DFT results

Compound  Symmetry  Method  Result
CaLaNiO₄  I4mm  r2SCAN+U  PDOS(EF) of calcium 3d orbitals per eV per atom of Ca 0.010; PDOS(EF) of lanthanum 5d orbitals per eV per atom of La 0.017; PDOS(EF) of lanthanum 4f orbitals per eV per atom of La 0.008; PDOS(EF) of nickel 3d orbitals per eV per atom of Ni 0.24; PDOS(EF) of oxygen 2p orbitals per eV per atom of O 0.14
Sc₅NiAl₄  P4/mmm  r²SCAN  PDOS(EF) of scandium 3d orbitals per eV per atom of Sc 0.51; PDOS(EF) of nickel 3d orbitals per eV per atom of Ni 0.46; PDOS(EF) of aluminum 3p orbitals per eV per atom of Al 0.14
Sr₃Ag₃In₈  Immm  r²SCAN  PDOS(EF) of strontium 4d orbitals per eV per atom of Sr 0.33; PDOS(EF) of silver 4d orbitals per eV per atom of Ag 0.037; PDOS(EF) of indium 5s orbitals per eV per atom of In 0.039; PDOS(EF) of indium 5p orbitals per eV per atom of In 0.27
ScRh₇  Fm3̄m  r²SCAN  PDOS(EF) of scandium 3d orbitals per eV per atom of Sc 0.15; PDOS(EF) of rhodium 4d orbitals per eV per atom of Rh 0.89
Rb4U3Se10  I4/mmm  r2SCAN+rVV10  PDOS(EF) of uranium 6d orbitals per eV per atom of U 0.004; PDOS(EF) of uranium 5f orbitals per eV per atom of U 0.63; PDOS(EF) of selenium 4p orbitals per eV per atom of Se 0.42
SrCaRh  Pmma  r²SCAN  PDOS(EF) of strontium 4d orbitals per eV per atom of Sr 0.39; PDOS(EF) of calcium 3d orbitals per eV per atom of Ca 0.29; PDOS(EF) of rhodium 4d orbitals per eV per atom of Rh 0.38
Mg₃Cu₂Ga₉  Immm  r²SCAN  PDOS(EF) of copper 3d orbitals per eV per atom of Cu 0.096; PDOS(EF) of gallium 4s orbitals per eV per atom of Ga 0.083; PDOS(EF) of gallium 4p orbitals per eV per atom of Ga 0.25
Ti3Co5P4  Pm  r²SCAN  PDOS(EF) of titanium 3d orbitals per eV per atom of Ti 0.56; PDOS(EF) of cobalt 3d orbitals per eV per atom of Co 0.42; PDOS(EF) of phosphorus 3p orbitals per eV per atom of P 0.091
Ba2Eu2Cu2Ti2O11  P4/mmm  r2SCAN+U  PDOS(EF) of barium 5d orbitals per eV per atom of Ba 0.008; PDOS(EF) of europium 5d orbitals per eV per atom of Eu 0.010; PDOS(EF) of europium 4f orbitals per eV per atom of Eu 1.93; PDOS(EF) of copper 3d orbitals per eV per atom of Cu 0.098; PDOS(EF) of titanium 3d orbitals per eV per atom of Ti 0.012; PDOS(EF) of oxygen 2p orbitals per eV per atom of O 0.14
Bi₂MnPd₃O₈  P1̄  r2SCAN+U  PDOS(EF) of bismuth 6s orbitals per eV per atom of Bi 0.019; PDOS(EF) of bismuth 6p orbitals per eV per atom of Bi 0.033; PDOS(EF) of manganese 3d orbitals per eV per atom of Mn 0.88; PDOS(EF) of palladium 4d orbitals per eV per atom of Pd 0.35; PDOS(EF) of oxygen 2p orbitals per eV per atom of O 0.17
MgNi₃  R3̄m  r²SCAN  PDOS(EF) of nickel 3d orbitals per eV per atom of Ni 0.84
Au5In  R32  r²SCAN  PDOS(EF) of gold 5d orbitals per eV per atom of Au 0.082; PDOS(EF) of indium 5s orbitals per eV per atom of In 0.15; PDOS(EF) of indium 5p orbitals per eV per atom of In 0.36
La₆Sn₂NF  Fm3̄m  r2SCAN+rVV10  PDOS(EF) of lanthanum 5d orbitals per eV per atom of La 1.12; PDOS(EF) of lanthanum 4f orbitals per eV per atom of La 0.20; PDOS(EF) of tin 5s orbitals per eV per atom of Sn 0.012; PDOS(EF) of tin 5p orbitals per eV per atom of Sn 0.32; PDOS(EF) of nitrogen 2p orbitals per eV per atom of N 0.085; PDOS(EF) of fluorine 2p orbitals per eV per atom of F 0.043
La4IrAsSe2  P2/m  r2SCAN+rVV10  PDOS(EF) of lanthanum 5d orbitals per eV per atom of La 1.13; PDOS(EF) of lanthanum 4f orbitals per eV per atom of La 0.096; PDOS(EF) of iridium 5d orbitals per eV per atom of Ir 0.22; PDOS(EF) of arsenic 4s orbitals per eV per atom of As 0.002; PDOS(EF) of arsenic 4p orbitals per eV per atom of As 0.12; PDOS(EF) of selenium 4p orbitals per eV per atom of Se 0.074
CaAu₃Bi  Cmcm  r²SCAN  PDOS(EF) of calcium 3d orbitals per eV per atom of Ca 0.38; PDOS(EF) of gold 5d orbitals per eV per atom of Au 0.082; PDOS(EF) of bismuth 6s orbitals per eV per atom of Bi 0.018; PDOS(EF) of bismuth 6p orbitals per eV per atom of Bi 0.71
V₆Rh₅Ir  C2/m  r²SCAN  PDOS(EF) of vanadium 3d orbitals per eV per atom of V 0.69; PDOS(EF) of rhodium 4d orbitals per eV per atom of Rh 0.24; PDOS(EF) of iridium 5d orbitals per eV per atom of Ir 0.19
L12 MnPd₃  -  r²SCAN  PDOS(EF) of manganese 3d orbitals per eV per atom of Mn 0.17; PDOS(EF) of palladium 4d orbitals per eV per atom of Pd 0.83
Nd₂Rh₃Ge₅  Ibam  r²SCAN  PDOS(EF) of neodymium 5d orbitals per eV per atom of Nd 0.51; PDOS(EF) of rhodium 4d orbitals per eV per atom of Rh 0.49; PDOS(EF) of germanium 4s orbitals per eV per atom of Ge 0.035; PDOS(EF) of germanium 4p orbitals per eV per atom of Ge 0.27
Ca₂Au₂Ge  C2/c  r²SCAN  PDOS(EF) of calcium 3d orbitals per eV per atom of Ca 0.24; PDOS(EF) of gold 5d orbitals per eV per atom of Au 0.048; PDOS(EF) of germanium 4s orbitals per eV per atom of Ge 0.045; PDOS(EF) of germanium 4p orbitals per eV per atom of Ge 0.21
Ba₆PtAgAu  P3̄1c  r²SCAN  PDOS(EF) of barium 5d orbitals per eV per atom of Ba 0.51; PDOS(EF) of platinum 5d orbitals per eV per atom of Pt 0.039; PDOS(EF) of silver 4d orbitals per eV per atom of Ag 0.009; PDOS(EF) of gold 5d orbitals per eV per atom of Au 0.014
TiTa4Nb3  Pmmm  r²SCAN  PDOS(EF) of titanium 3d orbitals per eV per atom of Ti 1.38; PDOS(EF) of tantalum 5d orbitals per eV per atom of Ta 1.05; PDOS(EF) of niobium 4d orbitals per eV per atom of Nb 1.10
Sr₂YPd₄Sn₃  P4̄m2  r²SCAN  PDOS(EF) of strontium 4d orbitals per eV per atom of Sr 0.43; PDOS(EF) of yttrium 4d orbitals per eV per atom of Y 0.57; PDOS(EF) of palladium 4d orbitals per eV per atom of Pd 0.21; PDOS(EF) of tin 5s orbitals per eV per atom of Sn 0.040; PDOS(EF) of tin 5p orbitals per eV per atom of Sn 0.55
CrFe2Zn  Cmm2  r²SCAN  PDOS(EF) of chromium 3d orbitals per eV per atom of Cr 0.90; PDOS(EF) of iron 3d orbitals per eV per atom of Fe 0.46; PDOS(EF) of zinc 3d orbitals per eV per atom of Zn 0.014
Ag5Br5Cl2  P-1  r2SCAN+rVV10  PDOS(EF) of silver 4d orbitals per eV per atom of Ag 0.34; PDOS(EF) of bromine 4p orbitals per eV per atom of Br 0.45; PDOS(EF) of chlorine 3p orbitals per eV per atom of Cl 0.38
Ag₂MnBr₆  Pnnm  r2SCAN+U+rVV10  PDOS(EF) of silver 4d orbitals per eV per atom of Ag 0.56; PDOS(EF) of manganese 3d orbitals per eV per atom of Mn 0.35; PDOS(EF) of bromine 4p orbitals per eV per atom of Br 0.66
La6Bi3Sb2Se  C2/m  r2SCAN+rVV10  PDOS(EF) of selenium 4p orbitals per eV per atom of Se 0.030
LaRh₂Sb₂  P4/nmm  r²SCAN  PDOS(EF) of lanthanum 5d orbitals per eV per atom of La 0.71; PDOS(EF) of lanthanum 4f orbitals per eV per atom of La 0.11; PDOS(EF) of rhodium 4d orbitals per eV per atom of Rh 0.58; PDOS(EF) of antimony 5s orbitals per eV per atom of Sb 0.065; PDOS(EF) of antimony 5p orbitals per eV per atom of Sb 0.32
ZrCo₄Pt  F4̄3m  r²SCAN  PDOS(EF) of zirconium 4d orbitals per eV per atom of Zr 0.75; PDOS(EF) of cobalt 3d orbitals per eV per atom of Co 1.27; PDOS(EF) of platinum 5d orbitals per eV per atom of Pt 0.55
Zr₃Al₅  I4/mmm  r²SCAN  PDOS(EF) of zirconium 4d orbitals per eV per atom of Zr 0.76; PDOS(EF) of aluminum 3p orbitals per eV per atom of Al 0.16
MnAu₅Sb  P4/mmm  r²SCAN  PDOS(EF) of manganese 3d orbitals per eV per atom of Mn 0.30; PDOS(EF) of gold 5d orbitals per eV per atom of Au 0.11; PDOS(EF) of antimony 5s orbitals per eV per atom of Sb 0.056; PDOS(EF) of antimony 5p orbitals per eV per atom of Sb 0.68
Cu₃SeS  Ama2  r²SCAN  PDOS(EF) of copper 3d orbitals per eV per atom of Cu 0.38; PDOS(EF) of selenium 4p orbitals per eV per atom of Se 0.89; PDOS(EF) of sulfur 3p orbitals per eV per atom of S 0.34
La₅Ga₂Bi₂  Cmce  r2SCAN+rVV10  PDOS(EF) of lanthanum 5d orbitals per eV per atom of La 0.75; PDOS(EF) of lanthanum 4f orbitals per eV per atom of La 0.050; PDOS(EF) of gallium 4s orbitals per eV per atom of Ga 0.008; PDOS(EF) of gallium 4p orbitals per eV per atom of Ga 0.26; PDOS(EF) of bismuth 6s orbitals per eV per atom of Bi 0.007; PDOS(EF) of bismuth 6p orbitals per eV per atom of Bi 0.051